First-principles data

formula & system & functional & result \\
\hline
zinc blende AlN co-doped with 8.33% Ga and 8.33% Gd on the cation sites & stress-free, one quasi-random Al40Ga4Gd4N48 cell & r2SCAN+rVV10 & Bader charge of Al (average) 2.49 e; Bader charge of Gd (average) 1.84 e; Bader charge of Ga (average) 1.60 e; Bader charge of N (average) -2.36 e \\
m-phase HfO$_{2}$ (P21/c) containing aluminum at 12.5% and tungsten at 6.25% of all cations & stress-free, one quasi-random Hf26Al4W2O64 cell & r2SCAN+rVV10 & Bader charge of Al (average) 2.60 e; Bader charge of Hf (average) 2.72 e; Bader charge of W (average) 3.12 e; Bader charge of O (average) -1.36 e \\